DFT results

Task: estimate the ωB97M-V//r2SCAN+rVV10 result for the reaction O-H* + MoO2Cl2 → O-MoO2Cl* + HCl at a full inhibitor layer of pyridine (bound by pyridine → pyridine*; 0.9 per nm²) on a-Al2O3 (7.2 OH/nm²) (1.11 nm² cell) (remark: not checked against measurements; one patch of a glass that a learned potential made; the slab has a lower form).
Answer: transition-state energy referenced to the reactants at infinite separation -0.82 eV, Ea from the adsorbed state 1.01 eV and reaction energy including product desorption, relative to the separated reactants -1.12 eV

Task: estimate the DD-r2SCAN result for a Li dopant on an In site in zinc-blende InP (net spin 0 μB at charge 0 and 1 μB at charge -1) (remark: one charge would lose its carrier to a band; from an extrapolated curve; such values missed their lab check).
Answer: E(q = 0, Req of q = -1) − E(q = 0, Req of q = 0) 1.10 eV and E(q = -1, Req of q = 0) − E(q = -1, Req of q = -1) 2.14 eV

Q: What does B2GP-PLYP-D3(BJ)//ωB97X-D3(BJ) give for the gas-phase dissociative electron attachment e⁻ + α-terpinene → C7H9⁻ (SMILES CC1=CC=[C]CC1) + iPr (parent molecule: 1-isopropyl-4-methyl-1,3-cyclohexadiene) (remark: not checked against measurements)?
A: The minimum energy thermochemically required for the reaction at 0 K is 3.32 eV.

Task: estimate the transition-state theory on HSE06-D3(BJ)//r2SCAN+rVV10 result for HfI4 adsorbed on a full inhibitor layer of bis(dimethylamino)dimethylsilane (bound by SiMe2(NMe2)2 + H* → SiC4H12N* + C2H7N; 1.7 per nm²), less one molecule per cell, on a-HfO2 (6.7 OH/nm²) (1.19 nm² cell) (remark: not checked against measurements; one patch of a glass that a learned potential made; with estimated vibrations).
Answer: Arrhenius activation energy of molecular desorption at 250 °C 1.84 eV, log10 of the rate constant for non-dissociative desorption in s⁻¹ at 150 °C -2.7, log10 of the rate constant for non-dissociative desorption in s⁻¹ at 250 °C 1.5 and log10 of the rate constant for non-dissociative desorption in s⁻¹ at 350 °C 4.3

Task: estimate the DFT (r2SCAN) result for a Ga atom (with a share of the trapped electrons; neighbours O at 1.82, 1.85 and 1.88 Å; nearest metal In at 2.65 Å; 1.9 Å from the defect) at an O vacancy holding one H (charge -1; as H on metal; the missing O was bonded to 2 In and 1 Ga; nearest metals Ga at 1.9 Å, In at 2.0 Å, In at 2.2 Å, Zn at 3.3 Å and Zn at 3.4 Å) in amorphous InGaZnO4 of low density (4.75 g/cm³) (remark: not checked against measurements; a learned potential made the glass; the structure isn't a minimum in HSE06; metals trap two of the electrons, and in HSE06 such forms are almost never as stable as charge +1; without the cell's charged background, about 0.2 eV higher per unit of positive charge; with the core hole its sign may differ).
Answer: Ga 1s XPS binding energy shift (initial-state approximation) referenced to the mean of all Ga sites in the defect-free film -0.15 eV and initial-state Ga 1s core-level binding energy shift relative to the same atom in the defect-free structure -0.08 eV

Q: What does r2SCAN+rVV10 give for one Ne atom in amorphous SiO2 (densified) (at one cell's bottleneck, centred 1.93 Å from the nearest atom of the undisturbed glass, closest contact Ne to O 2.20 Å, at the transition state) (remark: the glass is a bond-switching model)?
A: The Ne Bader charge is -0.04 e, the largest atomic displacement u_max (glass atoms only) is 0.31 Å and the glass deformation energy E_def is 0.42 eV.

Task: estimate the rev-vdW-DF2 result for the reaction 4 Rh(s) + Si2H6(g) → 2 Rh2Si(s) + 3 H2(g) (remark: not checked against measurements).
Answer: reaction energy from total electronic energies -4.72 eV, reaction free energy at 200 °C with each gas at 1 bar -5.75 eV, reaction free energy at 300 °C with each gas at 1 bar -5.93 eV and reaction free energy at 400 °C with each gas at 1 bar -6.13 eV

Q: What does r2SCAN+rVV10//rev-vdW-DF2 give for atomic bromine adsorbed as a layer on Hf/N-terminated HfN(100) (1.03 nm² cell) (remark: not checked against measurements; the program warned about an electronic state)?
A: The average formation energy per adsorbate with respect to Br2 gas, 1.0 adsorbates/nm² is -3.45 eV, the average formation energy per adsorbate with respect to Br2 gas, 1.9 adsorbates/nm² is -3.38 eV, the average formation energy per adsorbate with respect to Br2 gas, 3.9 adsorbates/nm² is -3.27 eV, the average formation energy per adsorbate with respect to Br2 gas, 4.9 adsorbates/nm² is -3.24 eV, the average formation energy per adsorbate with respect to Br2 gas, 5.8 adsorbates/nm² is -3.11 eV and the average formation energy per adsorbate with respect to Br2 gas, 7.8 adsorbates/nm² is -3.00 eV.

Task: estimate the r2SCAN ΔSCF on r2SCAN+rVV10 geometries result for a surface Ru atom (bonded to 6 Al and 4 Ru, and to C and O of the adsorbate; 0.1 Å above the adsorbate-free surface's top heavy atom) beside intact adsorbed HCHO on clean (110) surface of RuAl (coverage 1.00 per nm²) (remark: its lab check passed, but had no case like this; its calibration, in a metal, may not carry over).
Answer: Fermi-referenced Ru 3d5/2 XPS binding energy calibrated to a single measured peak 278.98 eV

Task: estimate the DFT (r2SCAN) result for Zn on La's site in hexagonal La2O3 (P-3m1) (in its lowest form at each charge) (remark: not checked against measurements).
Answer: minimum eigenvalue of the elastic dipole tensor P(q = -1), electron chemical potential at the VBM (positive for a defect that expands the host) -5.0 eV, middle of the three eigenvalues of the elastic dipole P, charge state q = -1, Fermi level pinned at the VBM, P > 0 for expansion -5.0 eV and largest principal value of the elastic dipole tensor in charge state -1 with the Fermi level at the VBM (positive for lattice expansion) -0.5 eV

Q: What does rev-vdW-DF2 give for MoCl5* + B* -> MoCl4* + BCl* on Mo (110) (remark: this method missed its lab check; a lower path, on which other bonds change too, may exist; only an estimate, as no saddle converged)?
A: The reaction barrier referenced to the separately adsorbed reactants is 0.69 eV.

Q: What does r2SCAN on r2SCAN+rVV10 geometries give for a surface Ti atom (bonded to 9 Ti; level with the surface's top heavy atom; one of 16 alike) of clean Ti(0001) surface?
A: The ground-state Bader charge of Ti is -0.17 e and the Bader charge of Ti with the core hole (hole charge included) is -0.77 e.

Task: estimate the rev-vdW-DF2 result for SiHCl3 on the (211) surface of rhodium (remark: this method missed its lab check on binding energies; some starts fell apart, so it may be short-lived).
Answer: free energy of adsorption with harmonic vibrational contributions at 200 °C and 10 Pa 0.27 eV, free energy of adsorption with harmonic vibrational contributions at 300 °C and 10 Pa 0.51 eV and free energy of adsorption with harmonic vibrational contributions at 400 °C and 10 Pa 0.75 eV

Q: What does ωB97M-V//ωB97X-D3(BJ) give for the gas-phase dissociative electron attachment e⁻ + Se(tBu)Cl → SeCl + tBu⁻ (remark: not checked against measurements)?
A: The minimum energy thermochemically required for the reaction at 0 K is 2.64 eV.

Task: estimate the r2SCAN+rVV10 with PBEsol's Born charges and ε∞ result for rutile TiO2 with 2 Al for Ti and 1 O vacancy in 16 formula units (lowest arrangement found, (100) film at +1% biaxial strain, space group P1, the ideal rutile cell's axes, single domain at 0 K and fixed strain) (remark: this method missed its lab check; the rutile cell can't hold a distortion that may lower it; the cell is polar, so this may be a frozen ferroelectric's response; undoped rutile TiO2 comes out much too soft).
Answer: out-of-plane differential permittivity averaged over fields from −1 to +1 MV/cm 92.3, induced out-of-plane polarisation at a field of 1 MV/cm, in the stiffer sense 7.79 μC/cm2 and out-of-plane energy storage density at 1 MV/cm (stiffer polarity) 3.71 J/cm³

Task: estimate the PBE0-D3(BJ)//ωB97X-D3(BJ) result for the gas-phase dissociative ionization e⁻ + Sn(allyl)Me3 → Sn(allyl)Me2 + CH3⁺ + 2 e⁻ (remark: not checked against measurements).
Answer: minimum energy thermochemically required for the reaction at 0 K 12.82 eV